First-principles data

Q: What does SevenNet-0 (machine-learned potential) give for Mn2FeO3 (P-3m1)?
A: The min. optical phonon freq. at Γ (imag. as negative) is -108.0 cm⁻¹.

Task: estimate the Stillinger-Weber (force field) result for CdS (P6_3mc) (in the CdSe lattice).
Answer: min. optical phonon freq. at Γ (imag. as negative) 90.84 cm⁻¹

Task: estimate the MACE-MPA-0 (machine-learned potential) result for YGaAlN3 (Imm2).
Answer: min. optical phonon freq. at Γ (imag. as negative) -277.4 cm⁻¹

Task: estimate the GGA-PBEsol result for a sheet of WS2 (+2% uniaxial strain in its plane, at right angles to a shortest lattice vector, other dimensions held).
Answer: min. optical phonon freq. at Γ (imag. as negative) 290.8 cm⁻¹

Q: What does PET-MAD-S 1.6 (machine-learned potential) give for CuAlSSe (R3m) (-2.25% (11-20) biaxial strain, out-of-plane dimension fixed)?
A: The min. optical phonon freq. at Γ (imag. as negative) is 58.00 cm⁻¹.

Task: estimate the GFN1-xTB (tight binding) result for SnSi5 (I-4m2).
Answer: min. optical phonon freq. at Γ (imag. as negative) 67.40 cm⁻¹

Task: estimate the r²SCAN result for ordered In0.75Ga0.25S (I-42m).
Answer: min. optical phonon freq. at Γ (imag. as negative) -54.22 cm⁻¹

Q: What does GGA-PBEsol give for AlTaO4 (I-4m2)?
A: The min. optical phonon freq. at Γ (imag. as negative) is 173.0 cm⁻¹, the mean clamped-ion dielectric constant is 4.463, the long-wavelength refractive index n∞ averaged over polarisation directions is 2.113 and the refractive index difference ne − no is 0.002.

Q: What does PBE+D3(BJ) give for Se (P3_121)?
A: The min. optical phonon freq. at Γ (imag. as negative) is 125.4 cm⁻¹.

Task: estimate the GGA-PBE result for LiBiO2 (R-3m).
Answer: min. optical phonon freq. at Γ (imag. as negative) -179.8 cm⁻¹ and mean clamped-ion dielectric constant 6.234

Task: estimate the PET-MAD-S 1.6 (machine-learned potential) result for Cs2PdCuF6 (Fm-3m).
Answer: min. optical phonon freq. at Γ (imag. as negative) -225.1 cm⁻¹

Task: estimate the PET-OMat-S (machine-learned potential) result for B1 LaSb ((001) plane strained biaxially by +1.5%).
Answer: min. optical phonon freq. at Γ (imag. as negative) 94.68 cm⁻¹